We ran LAK on monoclinic Cs2Na2Tl2BiSb (Pm) (remark: doubtful: it includes the strain energy of another functional's geometry) and found that its mixing energy relative to CsNaTlBi and CsNaTlSb in the R3m structure is 0.828 meV per atom.